Computed values

| compound | system | functional | remark | result |
|---|---|---|---|---|
| aqueous cleavage of the In-O bond of In(OH)2(H2O)-OSn(OH)3 (a cluster model of an oxide of In, Ga, Zn or Sn, such as IGZO or ITO) by F⁻ | 3 further explicit waters, etchant at 1 mol/L, a path on which the metal first binds the new group | ωB97M-V/SMD//B3LYP-D4 | this method missed its lab check; includes the metal's uptake of water; the metal may hold too few waters; forms with a further bridge, which can be much lower, were left out | Gibbs energy change ΔG for forming the prereaction complex from the separated reactants at 25 °C -83.6 kJ mol⁻¹; first transition-state free energy referenced to the reactants at infinite separation (indium–fluorine bond formation, 25 °C) -57.0 kJ mol⁻¹; Gibbs free energy of the intermediate (bond intact, new non-water ligand on the metal) relative to the separated reactants at 25 °C -98.2 kJ mol⁻¹; Gibbs free energy change ΔG on going from the separated reactants to the second TS (In–O scission) at 25 °C -63.6 kJ mol⁻¹; product-complex free energy at 25 °C, referenced to the free reactants -75.7 kJ mol⁻¹ |
| breaking of the Ge-Te bond in a cluster model of GeTe, GeH2(OH)-TeGeH3, on reaction with HBr in the aqueous phase | 3 further explicit waters, etchant at 1 mol/L, its parts already together, direct path with no adduct | ωB97M-V/SMD//B3LYP-D4 | this method missed its lab check | Gibbs energy change ΔG for forming the prereaction complex from the separated reactants at 25 °C 12.0 kJ mol⁻¹; product-complex free energy at 25 °C, referenced to the free reactants 43.3 kJ mol⁻¹ |
| the aqueous oxidation of the Si-Ge bond of SiH3-GeH3 (a cluster model of SiGe) by H2O2 | 3 further explicit waters, etchant at 1 mol/L, multistep oxidation | ωB97M-V/SMD//B3LYP-D4 | this method missed its lab check | Gibbs energy change ΔG for forming the prereaction complex from the separated reactants at 25 °C 30.0 kJ mol⁻¹; ΔG(INT) vs. separated reactants (adduct, 25 °C) 103.6 kJ mol⁻¹; free energy of the second transition state (formation of the Ge-O bond, cleavage of the Si-Ge and O-O bonds and hydrogen transfer) with respect to the isolated reactants at 25 °C 137.0 kJ mol⁻¹; product-complex free energy at 25 °C, referenced to the free reactants -405.1 kJ mol⁻¹ |
| aqueous-phase Si–O bond scission in the SiO2 cluster model Si(OSiH3)2(OH)-OSiH3 by HF in the presence of acetic acid | 3 further explicit waters, etchant at 1 mol/L, its parts already together, associative path | LC-ωPBE-D3(BJ)/SMD//B3LYP-D4 | this method missed its lab check | Gibbs energy change ΔG for forming the prereaction complex from the separated reactants at 25 °C 18.4 kJ mol⁻¹; ΔG at 25 °C from the separated reactants to the first transition state (Si–F bond formation with hydrogen transfer) 55.3 kJ mol⁻¹; Gibbs free energy of the first intermediate (adduct) relative to the separated reactants at 25 °C 42.3 kJ mol⁻¹; ΔG of the second intermediate vs. separated reactants (adduct, 25 °C) 47.5 kJ mol⁻¹; product-complex free energy at 25 °C, referenced to the free reactants 21.0 kJ mol⁻¹ |
| aqueous cleavage of the Si-Si bond of SiH(OH)-SiH2 in the ring SiH(OH)(SiH2)3 (a cluster model of amorphous silicon) by HF2⁻ | 3 further explicit waters, etchant at 1 mol/L, associative path | r²SCAN-D4/SMD//B3LYP-D4 | this method missed its lab check | Gibbs energy change ΔG for forming the prereaction complex from the separated reactants at 25 °C 15.7 kJ mol⁻¹; first transition-state free energy referenced to the reactants at infinite separation (silicon–fluorine bond formation, 25 °C) 39.7 kJ mol⁻¹; Gibbs free energy of the first intermediate (adduct) relative to the separated reactants at 25 °C 17.2 kJ mol⁻¹; ΔG(TS2, Si–Si cleavage) vs. separated reactants at 25 °C 23.9 kJ mol⁻¹; G_rel of intermediate 2 after bond scission and attachment of a new group to the center (25 °C, reference: separated reactants) -7.9 kJ mol⁻¹; TS3 Gibbs energy vs. free reactants (2 H transfers, 25 °C) -8.8 kJ mol⁻¹ |
| Si–O bond scission in Si(OH)2F-OSiH3, a molecular model of SiO2, via acidic hydrolysis with H3O⁺ in water | no further explicit waters, etchant at 1 mol/L, associative path | ωB97M-V/C-PCM//B3LYP-D4 | this method missed its lab check; with so few waters the separated reactants lie too high, so the etchant seems too reactive | Gibbs energy change ΔG for forming the prereaction complex from the separated reactants at 25 °C 1.8 kJ mol⁻¹; ΔG at 25 °C from the separated reactants to the first transition state (Si–O bond formation with hydrogen transfer) 66.8 kJ mol⁻¹; ΔG(INT) vs. separated reactants (adduct, 25 °C) 35.8 kJ mol⁻¹; Gibbs free energy change ΔG on going from the separated reactants to the second TS (Si–O scission) at 25 °C 69.5 kJ mol⁻¹; product-complex free energy at 25 °C, referenced to the free reactants 23.9 kJ mol⁻¹ |
| Ge-Sn bond breaking by OH⁻(aq) in GeSn modeled as a Ge(OH)3-SnH3 cluster | 3 further explicit waters, etchant at 1 mol/L, associative path | ωB97M-V/SMD//B3LYP-D4 | this method missed its lab check | Gibbs energy change ΔG for forming the prereaction complex from the separated reactants at 25 °C 11.1 kJ mol⁻¹; first transition-state free energy referenced to the reactants at infinite separation (germanium–oxygen bond formation, 25 °C) 32.0 kJ mol⁻¹; Gibbs free energy of the first intermediate (adduct) relative to the separated reactants at 25 °C 14.6 kJ mol⁻¹; Gibbs free energy change ΔG on going from the separated reactants to the second TS (Ge–Sn scission) at 25 °C 49.3 kJ mol⁻¹; G_rel of intermediate 2 after bond scission and attachment of a new group to the center (25 °C, reference: separated reactants) 32.5 kJ mol⁻¹; ΔG(TS3, H transfer) vs. separated reactants at 25 °C 75.5 kJ mol⁻¹ |
| aqueous Hf(OH)3-OHf(OH)3 + F⁻ reaction (Hf–O cleavage, HfO2 cluster model) | 3 further explicit waters, etchant at 1 mol/L, a path on which the metal first binds the new group | ωB97M-V/C-PCM//B3LYP-D4 | this method missed its lab check; includes the metal's uptake of water; the metal may hold too few waters; forms with a further bridge, which can be much lower, were left out | Gibbs energy change ΔG for forming the prereaction complex from the separated reactants at 25 °C -77.9 kJ mol⁻¹; first transition-state free energy referenced to the reactants at infinite separation (hafnium–fluorine bond formation, 25 °C) -51.4 kJ mol⁻¹; Gibbs free energy of the intermediate (bond intact, new non-water ligand on the metal) relative to the separated reactants at 25 °C -149.9 kJ mol⁻¹; Gibbs free energy change ΔG on going from the separated reactants to the second TS (Hf–O scission) at 25 °C -90.1 kJ mol⁻¹; product-complex free energy at 25 °C, referenced to the free reactants -78.9 kJ mol⁻¹ |
| Si-N hydrolysis in Si(OSiH3)(NH2)2-NHSiH3 (SiON cluster model, aqueous, H3PO4-assisted) | 3 further explicit waters, etchant at 1 mol/L, associative path | LC-ωPBE-D3(BJ)/SMD//B3LYP-D4 | this method missed its lab check | Gibbs energy change ΔG for forming the prereaction complex from the separated reactants at 25 °C -1.0 kJ mol⁻¹; Gibbs free energy of the first intermediate (adduct) relative to the separated reactants at 25 °C -25.3 kJ mol⁻¹; Gibbs free energy of TS2 (2 H transfers) relative to the separated reactants at 25 °C -20.9 kJ mol⁻¹; ΔG of the second intermediate vs. separated reactants (adduct, 25 °C) -58.4 kJ mol⁻¹; Gibbs energy of the third activated complex (Si-O bond forming) minus the summed Gibbs energies of the individual reactants at 25 °C -11.2 kJ mol⁻¹; free energy of adduct intermediate IM3 with respect to the isolated reactants at 25 °C -48.9 kJ mol⁻¹ |
| the aqueous oxidation of the Si-H bond of SiH(SiH3)2-H (a cluster model of silicon) by ClO⁻ | 3 further explicit waters, etchant at 1 mol/L, multistep oxidation | ωB97M-V/C-PCM//B3LYP-D4 | this method missed its lab check | Gibbs energy change ΔG for forming the prereaction complex from the separated reactants at 25 °C 36.7 kJ mol⁻¹; first transition-state free energy referenced to the reactants at infinite separation (silicon–oxygen bond formation, 25 °C) 47.1 kJ mol⁻¹; ΔG(INT) vs. separated reactants (adduct, 25 °C) 44.4 kJ mol⁻¹; Gibbs energy of the second transition state relative to the separated reactants (H-O forms, Si-H breaks and O-Cl breaks, 25 °C) 93.4 kJ/mol; product-complex free energy at 25 °C, referenced to the free reactants -365.2 kJ mol⁻¹ |
| aqueous cleavage of the Ga-O bond of [Ga(OH)3-OSi(OH)3]⁻ (a cluster model of a silicate of Ga) by H2O2 (keeping its O-O bond) | 3 further explicit waters, etchant at 1 mol/L, a path on which the metal first binds the new group | LC-ωPBE-D3(BJ)/SMD//B3LYP-D4 | this method missed its lab check; includes the metal's uptake of water; the metal may hold too few waters; forms with a further bridge, which can be much lower, were left out | Gibbs energy change ΔG for forming the prereaction complex from the separated reactants at 25 °C 2.3 kJ mol⁻¹; ΔG at 25 °C from the separated reactants to the first transition state (Ga–O bond formation with hydrogen transfer) 59.1 kJ mol⁻¹; Gibbs free energy of the first intermediate (bond intact, new non-water ligand on the metal) relative to the separated reactants at 25 °C 11.3 kJ mol⁻¹; Gibbs free energy of TS2 (2 H transfers) relative to the separated reactants at 25 °C 67.9 kJ mol⁻¹; relative free energy of the bond-intact second intermediate bearing a new non-aqua ligand on the metal (25 °C, sum of isolated reactants set to zero) 44.2 kJ mol⁻¹; Gibbs free energy of TS3 (Ga-O bond cleavage) relative to the separated reactants at 25 °C 50.1 kJ mol⁻¹ |
| the aqueous cleavage of the Si-Ge bond of SiH2F-GeH3 (a cluster model of SiGe) by OH⁻ | 3 further explicit waters, etchant at 1 mol/L, associative path | ωB97M-V/C-PCM//B3LYP-D4 | this method missed its lab check | Gibbs energy change ΔG for forming the prereaction complex from the separated reactants at 25 °C 44.5 kJ mol⁻¹; Gibbs free energy of the first intermediate (adduct) relative to the separated reactants at 25 °C -30.2 kJ mol⁻¹; Gibbs free energy change ΔG on going from the separated reactants to the second TS (Si–Ge scission) at 25 °C -29.6 kJ mol⁻¹; G_rel of intermediate 2 after bond scission and attachment of a new group to the center (25 °C, reference: separated reactants) -42.7 kJ mol⁻¹; ΔG(TS3, H transfer) vs. separated reactants at 25 °C -36.8 kJ mol⁻¹; product-complex free energy at 25 °C, referenced to the free reactants -106.4 kJ mol⁻¹ |
| Si-Si bond cleavage in SiF3-Si(SiH3)3 (a cluster model of silicon) by OH⁻ in aqueous solution | 3 further explicit waters, etchant at 1 mol/L, associative path | ωB97M-V/C-PCM//B3LYP-D4 | this method missed its lab check | Gibbs energy change ΔG for forming the prereaction complex from the separated reactants at 25 °C 45.5 kJ mol⁻¹; Gibbs free energy of the first intermediate (adduct) relative to the separated reactants at 25 °C -79.0 kJ mol⁻¹; ΔG(TS2, Si–Si cleavage) vs. separated reactants at 25 °C -46.0 kJ mol⁻¹; G_rel of intermediate 2 after bond scission and attachment of a new group to the center (25 °C, reference: separated reactants) -54.8 kJ mol⁻¹; free-energy change for forming the third intermediate (cleaved bond, new group at the reaction centre) from the separated reactants at 25 °C -40.2 kJ mol⁻¹; Gibbs free energy change at 25 °C from the separated reactants to transition state 4 (H-transfer step) -35.0 kJ mol⁻¹ |
| Ge-O bond breaking by OH⁻(aq) in GeO2 modeled as a Ge(OH)3-OGe(OH)3 cluster | 3 further explicit waters, etchant at 1 mol/L, associative path | ωB97M-V/SMD//B3LYP-D4 | this method missed its lab check | Gibbs energy change ΔG for forming the prereaction complex from the separated reactants at 25 °C -24.9 kJ mol⁻¹; ΔG at 25 °C from the separated reactants to the first transition state (Ge–O bond formation with hydrogen transfer) -7.6 kJ mol⁻¹; ΔG(INT) vs. separated reactants (adduct, 25 °C) -38.1 kJ mol⁻¹; Gibbs free energy change ΔG on going from the separated reactants to the second TS (Ge–O scission) at 25 °C 1.3 kJ mol⁻¹; product-complex free energy at 25 °C, referenced to the free reactants -19.4 kJ mol⁻¹ |
| aqueous-phase Ge–H bond breaking by the HF2⁻ ion in GeH(GeH3)2-H (a molecular model of germanium) | 4 further explicit waters, etchant at 1 mol/L, direct path with no adduct | LC-ωPBE-D3(BJ)/SMD//B3LYP-D4 | this method missed its lab check | Gibbs energy change ΔG for forming the prereaction complex from the separated reactants at 25 °C 25.4 kJ mol⁻¹; Gibbs free energy of activation for Ge–F bond formation, Ge–H bond cleavage and H transfer at 25 °C relative to the separated reactants 137.3 kJ mol⁻¹; product-complex free energy at 25 °C, referenced to the free reactants 26.0 kJ mol⁻¹ |
| cleavage of the Si-N bond in SiH2(NH2)-NHSiH3 (a model cluster for hydrogen-rich silicon nitride or polysilazane) by aqueous H3PO4 | 3 further explicit waters, etchant at 1 mol/L, associative path | LC-ωPBE-D3(BJ)/SMD//B3LYP-D4 | this method missed its lab check | Gibbs energy change ΔG for forming the prereaction complex from the separated reactants at 25 °C -5.1 kJ mol⁻¹; first transition-state free energy referenced to the reactants at infinite separation (silicon–oxygen bond formation, 25 °C) 6.4 kJ mol⁻¹; Gibbs free energy of the first intermediate (adduct) relative to the separated reactants at 25 °C -37.4 kJ mol⁻¹; Gibbs free energy of TS2 (2 H transfers) relative to the separated reactants at 25 °C -10.0 kJ mol⁻¹; ΔG of the second intermediate vs. separated reactants (adduct, 25 °C) -44.4 kJ mol⁻¹; product-complex free energy at 25 °C, referenced to the free reactants -65.8 kJ mol⁻¹ |